Simulation summary

Crystal	Case	Functional	Remark	Result
C dangling bond (backed by three Si) with added OH near the interface of Al2O3 on 4H-SiC(0001)	1.1 Å deep in 4H-SiC, interface 2, C-face (000-1) 4H-SiC/Al2O3	DFT-r2SCAN	one site in one model; the site was built around H, so may be tight; a lower structure may be missing; the passivant also bonds to other atoms; its depth differs with its charge; not checked against measurements	passivation reaction energy (negative if exothermic) exchanging atoms with O2 molecules and H2 molecules (Fermi level at mid-gap of 4H-SiC) -1.80 eV; passivation reaction energy (negative if exothermic) from H2O, releasing 1/2 H2 (Fermi level at mid-gap of 4H-SiC) 0.68 eV
an N dangling bond (backed by three Ga) with added OH near the interface of Si3N4 on the polar faces of GaN	1.0 Å into the GaN from interface 2, the N face, (000-1), of GaN against Si3N4	HISS	one site in one model; the site was built around H, so may be tight; a lower structure may be missing; a nearby site is lower; a lower state of another sort isn't counted; its depth differs with its charge; not checked against measurements	passivation reaction energy (negative if exothermic) exchanging atoms with O2 molecules and H2 molecules (Fermi level at mid-gap of GaN) -1.52 eV; passivation reaction energy (negative if exothermic) from H2O, releasing 1/2 H2 (Fermi level at mid-gap of GaN) 1.24 eV
SiO2 on Si0.75Ge0.25(001) strained to Si	Si dangling bond (backed by two Si and one Ge, a centre of the Pb family) with added OH near the interface, 0.9 Å into the Si0.75Ge0.25 from interface 1	DFT-HSE06	one site in one model; the site was built around H, so may be tight; a lower structure may be missing; includes a wider rearrangement of the stack; not checked against measurements	passivation reaction energy (negative if exothermic) exchanging atoms with O2 molecules and H2 molecules (Fermi level at mid-gap of Si0.75Ge0.25) -4.52 eV; passivation reaction energy (negative if exothermic) from H2O, releasing 1/2 H2 (Fermi level at mid-gap of Si0.75Ge0.25) -1.90 eV